Computed values

When Ir3Si5 (No. 14) is calculated with r2SCAN shifted to the HSE06 gap, the calculated energy difference ΔE (absorption onset minus band gap) is 0.16 eV, the direct absorption onset at α = 10 μm⁻¹ is 2.08 eV, the 589 nm absorption coefficient due to k-conserving transitions is 12 per μm and the ideal solar cell efficiency η (thickness L = 0.5 μm, direct absorption) is 27.2 %.